First-principles data

formula & space group & method & shear modulus (Hill average) [GPa] & Young's modulus (Hill average) [GPa] \\
\hline
monoclinic In3AlGaP5 (indium aluminum gallium phosphide) & Cm, #8 & MACE-MPA-0 (machine-learned potential) & 35.41 & 92.31 \\